DFT results

Formula  Space group  Case  Method  Remark  Result
LiScO2  P41212  -  optB88-vdW  -  mean electron effective mass 0.63 electron masses
cubic Zr$_3$Sc  Pm$\bar{3}$m  -  DFT (PBE)  -  volume 23.3 Å³ per atom
SnPtS4  P2/m  -0.5% biaxial strain in the (100) plane  mBJ  -  theoretical band gap 1.25 eV
trigonal In$_3$Ga$_3$As$_4$Sb$_2$  P3m1  -  PET-OMat-S (machine-learned potential)  without LO-TO splitting  highest zone-center phonon frequency 234 cm⁻¹
Zn2SSe  P3m1  -  DFT (PBEsol)  -  static dielectric constant 9.7
trigonal Ni$_2$CuAl  P3m1  lattice fixed to that of Ni$_2$CuSn  DFT (PBEsol)  -  density of states within about 0.4 eV of the Fermi level 0.720 states/eV per atom
hexagonal Sn$_3$C$_2$Ge  P6$_3$mc  biaxial ε$_∥$ = +1.5%, (11$\bar{2}$0) plane  DFT (PBEsol)  doubtful  energy relative to the unstrained cell 4.370 meV/atom
monoclinic SnSiO$_4$  P2$_1$  +5.4% [100]/[010] shear strain  MACE-MPA-0 (machine-learned potential)  -  energy relative to the unstrained cell 2.963 meV/atom; shear stress 1.114 GPa
tetragonal CaPbTi$_2$O$_6$  P4mm  +1.5% strain applied along the [110] axis  DFT (r2SCAN)  doubtful  mean electron effective mass 0.94 electron masses
monoclinic CdZn$_2$O$_3$  Cm  biaxial ε$_∥$ = +2.4%, (001) plane  DFT (PBEsol)  doubtful: the gap is so narrow that the bands may be crossed or inverted  theoretical band gap 0.07 eV
AgPdCrF6  P-31c  -  PBE+U  -  theoretical gap between filled and empty bands at the mesh's k-points, which can be wider than the band gap (0 if under 0.1 eV) 0.47 eV
tetragonal V$_2$Al$_5$  P4/mbm  biaxial ε$_∥$ = +1%, (001) plane  DFT (PBEsol)  -  lattice constant a 9.041 Å; lattice constant c 2.684 Å; density 3.583 g/cm³; mean distance to the nearest neighbour 2.672 Å; shortest distance from Al to its first shell of neighbours 2.656 Å; longest distance from Al to its first shell of neighbours 2.947 Å